At the vdW-DF2 level, ordered Sc0.25Al0.75N in Cm (+1% equibiaxial strain in (100)) (remark: doubtful) shows a m_e* of 1.14 m_0.
At the PBEsol level, Zn3Mg4O7 in Cm (+3% axial strain in the [001] direction) shows a m_e* of 0.27 m_0.
At the PW91 level, ordered Hf0.5Ti0.5O2 in Cm (+3% equibiaxial strain in (010)) (remark: doubtful) shows a m_e* of 4.67 m_0.
According to PBE, Sc2TaNbO8 in C2 (on the lattice of Y2TaNbO8) has a m_e* of 1.77 m_0.
According to PBE, SnGe2Si3N8 in C2 has a m_e* of 0.29 m_0.
At the PBEsol level, Mg4Sn2SiGeN8 in P1 shows a m_e* of 0.21 m_0.
At the PBE level, Zr2LaNaO6 in I-42m (remark: doubtful) shows a m_e* of 1.34 m_0.
At the PBEsol level, AuAgS in Cmcm (-0.75% equibiaxial strain in (001)) shows a m_e* of 0.11 m_0.
According to PBEsol, K2TaNbO6 in P4/mmm (at 4 GPa) (remark: doubtful) has a m_e* of 0.39 m_0.
At the PBE level, Rh2O3 in R-3c (-1.5% biaxial strain in the (10-10) plane) shows a m_e* of 2.30 m_0.
According to PBE, NbAlLu4O10 in Cc (remark: doubtful) has a m_e* of 0.71 m_0.
At the PBEsol level, ordered Al0.5Ga1.5O3 in Cm shows a m_e* of 0.27 m_0.
At the PBE level, tetragonal germanium oxide shows a m_e* of 0.24 m_0.
According to PBE, ZnCs3Cl5 in I4/mcm (+1.5% axial strain in the [100] direction) has a m_e* of 0.42 m_0.
At the LDA level, ordered Ga0.2Al0.8P0.8As0.2 in R3m (4 GPa) shows a m_e* of 0.32 m_0.
At the PBE level, Pb3Zr2HfO9 in Amm2 shows a m_e* of 0.35 m_0.
According to LAK, AgLiCSe3 in Cc has a m_e* of 1.82 m_0.
According to PBE, octalithium stannate in R-3 has a m_e* of 0.60 m_0.
According to PBE+D3(BJ), ordered Sn0.25Si0.75O2 in C2/m has a m_e* of 0.37 m_0.
According to PBEsol, a 2D form of ordered W0.5Mo0.5Se2 (strained +1% along both in-plane axes) has a m_e* of 0.42 m_0.
According to GLLB-SC, ScGe2SbSe5 in P3m1 (remark: doubtful) has a m_e* of 0.59 m_0.
At the PBEsol level, SnSi6C7 in R3m (+3% biaxial (0001) strain at constant perpendicular cell length) shows a m_e* of 0.39 m_0.
According to PBEsol, ordered MgZr0.5Ti0.5O3 in R3 (remark: doubtful) has a m_e* of 2.34 m_0.
At the r2SCAN+D4 level, InGa3Te2Se2 in P3m1 (remark: doubtful) shows a m_e* of 0.12 m_0.
According to WC, ZrSi3O8 in C222 (remark: doubtful) has a m_e* of 2.20 m_0.
According to PBEsol, Sn2ZrSr3O9 in Cmmm has a m_e* of 0.31 m_0.
At the PBE level, Ba3Ti2SnO9 in Cmmm (+2.25% shear strain between [010] and [100]) (remark: doubtful) shows a m_e* of 1.53 m_0.
At the PBE level, Ge8S2Se3Te3 in Pmm2 shows a m_e* of 0.20 m_0.
At the PBE+D3(BJ) level, TiSn2S6 in P-3m1 (-1.2% biaxial strain in the (0001) plane) (remark: doubtful) shows a m_e* of 0.86 m_0.
At the LDA level, Sn2K2Se5 in C2/c shows a m_e* of 0.45 m_0.
According to rSCAN, hexagonal trilithium antimonide in P63/mmc has a m_e* of 0.29 m_0.
At the PBE level, silver plumbite in C2/c (-3% equibiaxial strain in (001)) shows a m_e* of 0.52 m_0.